Calculated properties

When P on Si's site next to interstitial O in beta-Si3N4 (P63/m) (charge 0, spin 1/2, about Cs symmetry, nucleus: N with 2 Si at 1.72 Å, with the most spin) is calculated with DD-PBE0 on HSE06 geometries, the isotropic hyperfine parameter A_iso of ¹⁴N is 23.5 MHz, the ¹⁴N anisotropic hyperfine constant b (A∥ = a + 2b) is 37.5 MHz, the quadrupolar coupling constant CQ for nitrogen-14 is 5.26 MHz and the Voronoi spin population of the atom is 0.789 electrons.
We ran r2SCAN on HSE06 geometries on Ga on N's site in wurtzite GaN (P63mc) (charge -1, spin 1/2, about Cs symmetry, nucleus: N with 4 Ga at 1.91 to 1.98 Å, 3.27 Å from the atom with the most spin) (remark: in a test radical the isotropic part was over 25% off the all-electron value) and found that its isotropic hyperfine parameter A_iso of ¹⁴N is 10.5 MHz and its ¹⁴N anisotropic hyperfine constant b (A∥ = a + 2b) is 1.67 MHz.